DFT results

| crystal | symmetry | theory | result |
|---|---|---|---|
| Co<sub>5</sub>Ga<sub>4</sub>Al | P4/mmm, #123 | r2SCAN | Co 3d partial density of states at the Fermi level per eV per Co atom 0.45; Ga 4s partial density of states at the Fermi level per eV per Ga atom 0.010; Ga 4p partial density of states at the Fermi level per eV per Ga atom 0.11; Al 3p partial density of states at the Fermi level per eV per Al atom 0.11 |
| LuNi<sub>5</sub>Sn | Pnma, #62 | r2SCAN | Lu 5d partial density of states at the Fermi level per eV per Lu atom 0.31; Lu 4f partial density of states at the Fermi level per eV per Lu atom 0.003; Ni 3d partial density of states at the Fermi level per eV per Ni atom 0.89; Sn 5s partial density of states at the Fermi level per eV per Sn atom 0.049; Sn 5p partial density of states at the Fermi level per eV per Sn atom 0.38 |
| Ti5GaAl2 | I4/mmm | r2SCAN | Ti 3d partial density of states at the Fermi level per eV per Ti atom 1.18; Ga 4s partial density of states at the Fermi level per eV per Ga atom 0.009; Ga 4p partial density of states at the Fermi level per eV per Ga atom 0.21; Al 3p partial density of states at the Fermi level per eV per Al atom 0.28 |
| Mg<sub>2</sub>Ni<sub>3</sub>Ge | R-3m, #166 | r2SCAN | Ni 3d partial density of states at the Fermi level per eV per Ni atom 0.47; Ge 4s partial density of states at the Fermi level per eV per Ge atom 0.015; Ge 4p partial density of states at the Fermi level per eV per Ge atom 0.34 |
| Ca<sub>2</sub>Ni<sub>21</sub>B<sub>6</sub> | Fm-3m, #225 | r2SCAN | Ca 3d partial density of states at the Fermi level per eV per Ca atom 0.12; Ni 3d partial density of states at the Fermi level per eV per Ni atom 0.71; B 2p partial density of states at the Fermi level per eV per B atom 0.16 |
| La<sub>4</sub>Sn<sub>2</sub>N | P2<sub>1</sub>/m, #11 | r2SCAN | La 5d partial density of states at the Fermi level per eV per La atom 0.26; La 4f partial density of states at the Fermi level per eV per La atom 0.029; Sn 5s partial density of states at the Fermi level per eV per Sn atom 0.005; Sn 5p partial density of states at the Fermi level per eV per Sn atom 0.082; N 2p partial density of states at the Fermi level per eV per N atom 0.026 |
| Mg<sub>2</sub>Au<sub>9</sub> | C2/m, #12 | r2SCAN | Au 5d partial density of states at the Fermi level per eV per Au atom 0.065 |
| Ni<sub>2</sub>Pt | Immm, #71 | r2SCAN | Ni 3d partial density of states at the Fermi level per eV per Ni atom 1.24; Pt 5d partial density of states at the Fermi level per eV per Pt atom 0.62 |
| Co<sub>2</sub>AsP | P2<sub>1</sub>/m, #11 | r2SCAN | Co 3d partial density of states at the Fermi level per eV per Co atom 0.40; As 4s partial density of states at the Fermi level per eV per As atom 0.036; As 4p partial density of states at the Fermi level per eV per As atom 0.18; P 3p partial density of states at the Fermi level per eV per P atom 0.15 |
| NiRhIr<sub>2</sub> | C2/m, #12 | r2SCAN | Ni 3d partial density of states at the Fermi level per eV per Ni atom 1.12; Rh 4d partial density of states at the Fermi level per eV per Rh atom 0.90; Ir 5d partial density of states at the Fermi level per eV per Ir atom 0.89 |
| Ba8Ag2As | Cm | r2SCAN | Ba 5d partial density of states at the Fermi level per eV per Ba atom 0.74; Ag 4d partial density of states at the Fermi level per eV per Ag atom 0.023; As 4s partial density of states at the Fermi level per eV per As atom 0.014; As 4p partial density of states at the Fermi level per eV per As atom 0.10 |
| Sr2Zn4AlGe3 | P-4m2 | r2SCAN | Sr 4d partial density of states at the Fermi level per eV per Sr atom 0.21; Zn 3d partial density of states at the Fermi level per eV per Zn atom 0.012; Al 3p partial density of states at the Fermi level per eV per Al atom 0.34; Ge 4s partial density of states at the Fermi level per eV per Ge atom 0.032; Ge 4p partial density of states at the Fermi level per eV per Ge atom 0.30 |
| AgZn<sub>4</sub>Ga<sub>5</sub> | C2/m, #12 | r2SCAN | Ag 4d partial density of states at the Fermi level per eV per Ag atom 0.048; Zn 3d partial density of states at the Fermi level per eV per Zn atom 0.011; Ga 4s partial density of states at the Fermi level per eV per Ga atom 0.093; Ga 4p partial density of states at the Fermi level per eV per Ga atom 0.35 |
| SrCaMg<sub>4</sub>Pt<sub>2</sub> | Amm2, #38 | r2SCAN | Sr 4d partial density of states at the Fermi level per eV per Sr atom 0.85; Ca 3d partial density of states at the Fermi level per eV per Ca atom 0.56; Pt 5d partial density of states at the Fermi level per eV per Pt atom 0.16 |
| Y5Ge2Bi2 | Cmce | r2SCAN+rVV10 | Y 4d partial density of states at the Fermi level per eV per Y atom 1.09; Ge 4s partial density of states at the Fermi level per eV per Ge atom 0.005; Ge 4p partial density of states at the Fermi level per eV per Ge atom 0.068; Bi 6s partial density of states at the Fermi level per eV per Bi atom 0.007; Bi 6p partial density of states at the Fermi level per eV per Bi atom 0.068 |
| Sc<sub>6</sub>SbAs<sub>2</sub>Te<sub>3</sub> | C2/m, #12 | r2SCAN | Sc 3d partial density of states at the Fermi level per eV per Sc atom 0.71; Sb 5s partial density of states at the Fermi level per eV per Sb atom 0.005; Sb 5p partial density of states at the Fermi level per eV per Sb atom 0.073; As 4s partial density of states at the Fermi level per eV per As atom 0.003; As 4p partial density of states at the Fermi level per eV per As atom 0.034; Te 5s partial density of states at the Fermi level per eV per Te atom 0.003 |
| MgZr2Zn2 | P4/mbm | r2SCAN | Zr 4d partial density of states at the Fermi level per eV per Zr atom 1.02; Zn 3d partial density of states at the Fermi level per eV per Zn atom 0.018 |
| Ce3ScHf2P6 | C2/m | r2SCAN | Ce 5d partial density of states at the Fermi level per eV per Ce atom 0.31; Ce 4f partial density of states at the Fermi level per eV per Ce atom 1.83; Sc 3d partial density of states at the Fermi level per eV per Sc atom 0.33; Hf 5d partial density of states at the Fermi level per eV per Hf atom 0.49; P 3p partial density of states at the Fermi level per eV per P atom 0.071 |
| RuIrGa<sub>2</sub> | Fm-3m, #225 | r2SCAN | Ru 4d partial density of states at the Fermi level per eV per Ru atom 0.45; Ir 5d partial density of states at the Fermi level per eV per Ir atom 0.22; Ga 4s partial density of states at the Fermi level per eV per Ga atom 0.025; Ga 4p partial density of states at the Fermi level per eV per Ga atom 0.094 |
| MgIn2Ga | P4/mmm | r2SCAN | In 5s partial density of states at the Fermi level per eV per In atom 0.10; In 5p partial density of states at the Fermi level per eV per In atom 0.27; Ga 4s partial density of states at the Fermi level per eV per Ga atom 0.12; Ga 4p partial density of states at the Fermi level per eV per Ga atom 0.28 |
| K2Cu3US5 | Cmcm | r2SCAN | Cu 3d partial density of states at the Fermi level per eV per Cu atom 0.26; U 6d partial density of states at the Fermi level per eV per U atom 0.10; U 5f partial density of states at the Fermi level per eV per U atom 1.48; S 3p partial density of states at the Fermi level per eV per S atom 0.16 |
| Li<sub>3</sub>Pd | Fm-3m, #225 | r2SCAN | Pd 4d partial density of states at the Fermi level per eV per Pd atom 0.086 |
| SrAuSn | P-6m2, #187 | r2SCAN | Sr 4d partial density of states at the Fermi level per eV per Sr atom 0.26; Au 5d partial density of states at the Fermi level per eV per Au atom 0.070; Sn 5s partial density of states at the Fermi level per eV per Sn atom 0.016; Sn 5p partial density of states at the Fermi level per eV per Sn atom 0.50 |
| Th5PSe4 | I4/mmm | r2SCAN+rVV10 | Th 6d partial density of states at the Fermi level per eV per Th atom 0.69; Th 5f partial density of states at the Fermi level per eV per Th atom 0.44; P 3p partial density of states at the Fermi level per eV per P atom 0.075; Se 4p partial density of states at the Fermi level per eV per Se atom 0.039 |